{"formula": "CdHg2Te6Zn3", "sg": "Cm", "case": "neutral Zn vacancy defect (site 2 of 3), 36-atom supercell, referenced to the pure elements", "xc": "PET-OMAD-S+D3(BJ) (machine-learned potential)", "formation energy [eV]": 1.58}